Ga1 Re1 Si1 (P4/nmm); DFT (PBE); shear elastic modulus 153 GPa; modulus of elasticity 365 GPa
N1 Nb1 P1 Ta2 (Cmcm); DFT (r2SCAN); shear elastic modulus 120 GPa; modulus of elasticity 313 GPa